PBE predicts that Li₆CuO₂(O₂)₄ (space group Cm) has a maximum magnetic moment on an individual atom of 0.34 μB, a magnetic polarization J of 0.08 T, a magnitude of the spin polarization at the Fermi level of 25 % and an energetic preference for ferromagnetism over the lowest-lying alternative ordering of -1 meV per magnetic atom. HSE06 gives NaTaTeO₆ (space group P2₁) a calculated band gap of 4.13 eV. r²SCAN gives ScPtC (space group P42/mmc) a formation enthalpy of -0.54 eV/atom. r2SCAN+U (U by linear response) predicts that CrClF2 (space group P42/mnm) (element: Cr) has an energy gap E_g in r2SCAN+U (Hubbard parameter computed with the same functional, without V) of 2.92 eV.